{"formula": "F/Si(100)-(2×1) (1 ML, one F per dimer atom)", "case": "surface Si atom (bonded to F and 2 Si, and to N of the adsorbate; 1.3 Å below the adsorbate-free surface's top heavy atom) beside intact adsorbed SiMe3(NMe2), coverage = 0.85/nm2", "xc": "r2SCAN ΔSCF on r2SCAN+rVV10 geometries", "remark": "its lab check passed, but had no case like this", "Si 2p3/2 binding energy (referenced to the vacuum level of the adsorbate-free surface, calibrated to one measured line) [eV]": 107.01, "ΔEB(Si 2p3/2) relative to the substrate line [eV]": 1.46, "Si 2p3/2 initial-state shift vs. the substrate line [eV]": 1.16, "final-state component of the Si 2p3/2 CLS (referenced to the substrate line) [eV]": 0.30}